Calculations on Sc2Au3 (space group I4/mmm) with DFT (r2SCAN) yield a mean interband ε2 from 800 to 2500 nm of 25.
With DFT (r2SCAN), we obtain for Mn2Rh (space group No. 63) a mean interband ε2 from 800 to 2500 nm of 30.
With DFT (r2SCAN), we obtain for LaGe3 (space group P63/mmc) a mean interband ε2 from 800 to 2500 nm of 27.
Calculations on Pd6ZnAl (space group P4/mmm) with DFT (r2SCAN) yield a mean interband ε2 from 800 to 2500 nm of 33.
Calculations on V3Mn4Fe (space group No. 123) with DFT (r2SCAN) yield a mean interband ε2 from 800 to 2500 nm of 36.
With r²SCAN+rVV10, we obtain for Ba4Pt2Bi5 (space group No. 10) a mean interband ε2 from 800 to 2500 nm of 25.
Calculations on Ag4Au3Sn2 (space group C2/m) with DFT (r2SCAN) yield a mean interband ε2 from 800 to 2500 nm of 62.
With DFT (r2SCAN), we obtain for Mn2RuZnN (space group No. 123) a mean interband ε2 from 800 to 2500 nm of 23.